Ba2CaMg in P4mm by DFT-r2SCAN → interband ε2 (3 eV) 4.3, interband ε2 (5 eV) 2.2
InY2N in Cmcm by DFT-r2SCAN → interband ε2 (0.5 eV) 18, interband ε2 (0.75 eV) 17, interband ε2 (1 eV) 16, interband ε2 (1.25 eV) 13, interband ε2 (1.5 eV) 14, interband ε2 (2 eV) 13